Simulation summary

WZnAl2 in I-4m2 by HISS -> electronic DOS in a window of about ±0.4 eV centered on the Fermi energy 0.115 states/eV per atom
Pt2Zn3Ge2 in P63/mmc, Al on the Zn site (9-fold site), 1 in 18 by MACE-MPA-0 (machine-learned potential) -> ΔE_sub -0.6 eV
(10-10) MgZn2-type ScTc2 surface, 13.5 Å film by r2SCAN -> E_surf 2.3 J/m^2
Nb5WC3 in P3m1, Mo on the W site, 1 in 4 by PBEsol -> electronic DOS in a window of about ±0.4 eV centered on the Fermi energy 0.454 states/eV per atom
TlIn4I5 in Immm, neutral In vacancy (site 1 of 2), 30-atom cell, from the pure elements by HSE06 (remark: doubtful: it includes the strain energy of another functional's geometry) -> formation enthalpy 0.9 eV
(10-11) Mo2O3 surface in R-3c, 9.7 Å film by HSE06 -> electronic DOS in a window of about ±0.2 eV centered on the Fermi energy 0.238 states/eV per atom
(010) monoclinic FeAsO4 surface, 12.2 Å film by HSE06 (remark: not the ground state) -> calculated band-gap energy 3.6 eV
(010) La2AgF8 surface in C2/m, 16.9 Å film by HSE06 -> work function φ 6.4 eV